{"compound": "α-quartz germania", "space_group": "P3_121, no. 152", "system": "H_i-V_O associate, charge -1, C2 symmetry, atom: the defect's H, with 1 O as neighbours", "method": "DFT (r2SCAN)", "remark": "the structure may be metastable in r2SCAN", "d(H···O) to the closest acceptor that O–H points towards [Å]": 2.07, "oxygen–oxygen distance from the donor to the closest acceptor that its O–H bond points towards [Å]": 2.53, "O-H···O angle to the nearest acceptor that the O-H bond points toward [degrees]": 107}
{"compound": "rutile SnO2", "space_group": "P42/mnm", "system": "Zn on Sn's site next to interstitial H, charge -1, C1 symmetry, atom: the defect's H, with 1 O as neighbours", "method": "DFT (r2SCAN)", "d(H···O) to the closest acceptor that O–H points towards [Å]": 1.94, "oxygen–oxygen distance from the donor to the closest acceptor that its O–H bond points towards [Å]": 2.77, "O-H···O angle to the nearest acceptor that the O-H bond points toward [degrees]": 141}